First-principles data

formula, symmetry, case, method, remark, photon energy at which absorption reaches 1 per μm [eV]
β-LiGaO2, -, "gap: G0W0, wavelength: 589, thickness: 500", "r2SCAN with independent particles and G0W0's gap, where absorption reaches 1 per μm", -, 6.22
bunsenite (NiO), -, -, "r2SCAN+U with independent particles and r2SCAN+U's gap, where absorption reaches 1 per μm", "by direct transitions alone, 0.42 eV above the indirect gap", 3.86
CuPt-ordered InGaP2, R3m, "gap: HSE06, wavelength: 589, thickness: 500", "r2SCAN with independent particles and HSE06's gap, where absorption reaches 1 per μm", -, 1.65
C-type Sc2O3, -, "gap: HSE06, wavelength: 589, thickness: 500", "r2SCAN with independent particles and HSE06's gap, where absorption reaches 1 per μm", 0.56 eV above the gap, 6.26
Mg1 S3 Zn2, #36, "gap: G0W0, wavelength: 589, thickness: 500", "r2SCAN+rVV10 with independent particles and G0W0's gap, where absorption reaches 1 per μm", -, 4.41
Se1 Si1, #36, -, "r2SCAN with independent particles and HSE06's gap, where absorption reaches 1 per μm", "by direct transitions alone, 0.14 eV above the indirect gap", 1.16
F2 O1 Pb2, #137, -, "r2SCAN with independent particles and HSE06's gap, where absorption reaches 1 per μm", "by direct transitions alone, 0.25 eV above the indirect gap", 4.09
Ag1 In5 Te8, #111, "gap: HSE06, wavelength: 589, thickness: 500", "r2SCAN+rVV10 with independent particles and HSE06's gap, where absorption reaches 1 per μm", -, 1.19
Sr3Si2As4, C2/c, "gap: HSE06, wavelength: 589, thickness: 500", "r2SCAN with independent particles and HSE06's gap, where absorption reaches 1 per μm", 0.37 eV above the gap, 1.91
ZnMnIn4S8, Cm, -, "r2SCAN+rVV10 with independent particles and HSE06's gap, where absorption reaches 1 per μm", "by direct transitions alone, 0.90 eV above the indirect gap", 2.55
chalcopyrite-type ZnSnP2, -, -, "r2SCAN with independent particles and HSE06's gap, where absorption reaches 1 per μm", -, 1.78
Sc3Al5O12, Ia-3d, "gap: G0W0, wavelength: 193, thickness: 500", "r2SCAN with independent particles and G0W0's gap, where absorption reaches 1 per μm", 0.35 eV above the gap, 7.46
Al1 Sb1 Te1 Zn1, #160, -, "r2SCAN with independent particles and HSE06's gap, where absorption reaches 1 per μm", -, 2.21
Mg2SnGeP4, I-4, -, "r2SCAN with independent particles and HSE06's gap, where absorption reaches 1 per μm", -, 2.54
CaBe2N2, I4/mcm, "gap: HSE06, wavelength: 589, thickness: 500", "r2SCAN with independent particles and HSE06's gap, where absorption reaches 1 per μm", "by direct transitions alone, 0.82 eV above the indirect gap", 4.50
Hf3 O8 Sr2, #12, "gap: own, wavelength: 589, thickness: 500", "r2SCAN with independent particles and r2SCAN's gap, where absorption reaches 1 per μm", "by direct transitions alone, 0.30 eV above the indirect gap", 5.15